PBEsol predicts that Al4Ba [No. 139] (P = 6 GPa) has a near-Fermi-level density of states (DOS, window half-width ≈ 0.2 eV) of 0.246 states/eV per atom.